DFT results

formula	space group	case	functional	total magnetic moment per atom [μ_B/atom]
Ir$_{3}$Co	I4/mmm	+2% uniaxial strain along [001], other dimensions held	PBEsol	0.33
VTeS	P2/m	spins alternating (010) planes	HISS	0.15